First-principles data

When Gd on Ga's site in wurtzite GaN (P63mc) is calculated with DD-RSH-CAM, the dNN(Gd–N) at q = 0 is 2.17 Å and the off-centre displacement of the Gd atom at charge 0 is 0.03 Å.